Calculated properties

Calculations on the neutral point defect V(Sc) (next to 3 Ga and 4 Si) in orthorhombic Sc4Ga3Si in Pmm2, orthorhombic (32 atoms per supercell) with hybrid DFT (HSE06) yield a density of states within about 0.4 eV of the Fermi level of 0.517 states/eV per atom. Calculations on the point defect Sb(Se) (next to 3 Hf) in trigonal HfZrSe2Te2 in P-3m1, trigonal (1-in-16 replacement) with r2SCAN+SOC yield a density of states within about 0.4 eV of the Fermi level of 0.186 states/eV per atom. With r2SCAN+rVV10, we obtain for the neutral point defect V(Cr) in tetragonal Ta4WCr in P4/mmm, tetragonal (24 atoms per supercell) a density of states within about 0.4 eV of the Fermi level of 0.962 states/eV per atom. Calculations on the point defect Fe(Cr) (12-fold site) in tetragonal Cr5P4 in I4/m, tetragonal (1-in-15 replacement) with DFT (r2SCAN) yield a density of states within about 0.4 eV of the Fermi level of 0.542 states/eV per atom, a spin polarisation near the Fermi level of 7.94 %, a net spin moment of the cell of 2.645 μB and a largest spin moment on one atom of 2.423 μB. Calculations on the neutral point defect V(Ca) in tetragonal CaAu2Si2 in I4/mmm, tetragonal (25 atoms per supercell) with DFT (r2SCAN) yield a density of states within about 0.4 eV of the Fermi level of 0.339 states/eV per atom. Calculations on monoclinic Mg4In4Ga in Cm, monoclinic with MS-PBEl yield a density of states within about 0.4 eV of the Fermi level of 0.401 states/eV per atom. Calculations on the neutral point defect Vac(V) (site 1 of 4) in cubic V15Rh in Pm-3m, cubic (32 atoms per supercell) with hybrid DFT (HSE06) yield a density of states within about 0.4 eV of the Fermi level of 0.898 states/eV per atom. Calculations on cubic ZrRuNiIn in F-43m, cubic with r2SCAN+SOC yield a density of states within about 0.4 eV of the Fermi level of 0.647 states/eV per atom. With N12, we obtain for the neutral point defect V(Ga) (6-fold site) in rhombohedral Pt6Ga8Si in R-3, rhombohedral (30 atoms per supercell) a density of states within about 0.4 eV of the Fermi level of 0.236 states/eV per atom. With HISS, we obtain for a neutral Ba vacancy in BaCu2In in R-3m (32-atom cell) a density of states within about 0.4 eV of the Fermi level of 0.449 states/eV per atom. Calculations on the point defect Sn(Sb) in half-Heusler MgPdSb in F-43m, cubic (5% Sn substitution) with hybrid DFT (HSE06) yield a density of states within about 0.4 eV of the Fermi level of 0.328 states/eV per atom. Calculations on SrZnSn2 in P21/m with DFT (LDA) yield a density of states within about 0.4 eV of the Fermi level of 0.256 states/eV per atom. With DFT (r2SCAN), we obtain for MgRh2PtB in P4/mmm a density of states within about 0.4 eV of the Fermi level of 0.599 states/eV per atom. Calculations on the point defect Cu(Rh) in L12 NbRh3 (4.17% Cu substitution) with HISS yield a density of states within about 0.4 eV of the Fermi level of 0.395 states/eV per atom. With DFT (r2SCAN), we obtain for the neutral point defect Te(Se) in orthorhombic Nb4GaTe6Se2 in Imm2, orthorhombic (26 atoms per supercell) (remark: doubtful: the average over energy may be far from the value at the Fermi level itself, and can even change the other way) a density of states within about 0.4 eV of the Fermi level of 0.444 states/eV per atom. With MS-PBEl, we obtain for the point defect P(N) (site 2 of 3) in hexagonal Nb6CN5 in P-6m2, hexagonal (1-in-20 replacement) a density of states within about 0.4 eV of the Fermi level of 0.296 states/eV per atom. With rev-vdW-DF2, we obtain for the point defect Zn(Nb) in bcc Nb (1-in-32 replacement) a density of states within about 0.4 eV of the Fermi level of 1.336 states/eV per atom. With DFT (LDA), we obtain for 1T-NbS2 a density of states within about 0.4 eV of the Fermi level of 0.499 states/eV per atom. With DFT (r2SCAN), we obtain for the neutral point defect Cu(Ni) in rhombohedral BaNiCu2 in R3m, rhombohedral (32 atoms per supercell) a density of states within about 0.4 eV of the Fermi level of 0.554 states/eV per atom. Calculations on a neutral H interstitial in Ta6W5Ru in Immm (24-atom cell) with DFT (r2SCAN) yield a density of states within about 0.4 eV of the Fermi level of 0.481 states/eV per atom. Calculations on orthorhombic Nb14WRh in Cmmm, orthorhombic with HISS yield a density of states within about 0.4 eV of the Fermi level of 0.882 states/eV per atom. Calculations on monoclinic Y4Se3O2 in C2/m, monoclinic with r2SCAN+rVV10+SOC yield a density of states within about 0.4 eV of the Fermi level of 0.310 states/eV per atom. Experimentally, P (Cmce) has a Young's modulus of 46 GPa (black phosphorus, suspended few-layer flakes 4-30 nm thick, in high vacuum, AFM nanoindentation). Experimentally, P (white, I-43m) has a shear modulus of 1.77 GPa and a Poisson's ratio of 0.335. With rVV10, we obtain for orthorhombic black P a density of states within about 0.4 eV of the Fermi level of 0.062 states/eV per atom, a shear modulus (Hill average) of 18.41 GPa, a Young's modulus (Hill average) of 46.72 GPa and a Poisson's ratio (Hill average) of 0.269. With hybrid DFT (HSE06), we obtain for rhombohedral Nb4W3 in R-3m, rhombohedral a density of states within about 0.4 eV of the Fermi level of 0.733 states/eV per atom.